| Formula | Case | Method | Remark | Result |
|---|---|---|---|---|
| CH$_3$F adsorption complex on OH-covered amorphous HfO$_2$, with 6.7 OH groups/nm² | molecular adsorption, coverage 0.84 nm⁻² | ωB97M-V//r²SCAN+rVV10 | not checked against measurements; one small patch, and a learned potential made the glass | adsorption energy (negative if bound) -0.65 eV |
| two-atom system of uncharged Fe and Re in free space | head-on approach along the lowest potential curve found, at the stated c.m. energy | scalar-relativistic Hartree-Fock | not checked against measurements | distance of closest approach (at 300 eV) 0.849 Å; distance of closest approach (at 1000 eV) 0.641 Å; distance of closest approach (at 3000 eV) 0.4651 Å |